Calculated properties

1. K2Sc2SnS6 [C2/m], at 600 K: r2SCAN+rVV10 median speed (heat carriers along the best direction) 2.3 km/s, median lifetime (heat carriers along the best direction) 3.3 ps